Calculated properties

low-cristobalite SiO₂(101) with 4.9 F per nm², etch step (*O)SiF3 + H(g) → *O• + SiHF3(g) (H• breaking the last Si-O back bond, from the Si side; once the site has reacted with 2 HF), A = 1.63 nm² per surface cell; RPBE//r2SCAN+rVV10 (remark: not checked against measurements); adsorption energy of the reactant in the initial state, negative when bound 0.03 eV; ΔE_r from isolated reactants to desorbed products 1.11 eV; reaction energy from the separated reactants to the adsorbed products, before desorption 1.21 eV; product desorption energy -0.10 eV
otherwise H-covered Si(110), reaction SnH4(g) → SnH3* + H* (dissociative adsorption) at two top atoms that surface each other across a trough (bare Si and bare Si), 1.25 nm² cell; rev-vdW-DF2//r2SCAN+rVV10 (remark: not checked against measurements); ΔE_ads before reaction (negative if bound) -0.21 eV; reaction energy ΔE, separated reactants → product -2.66 eV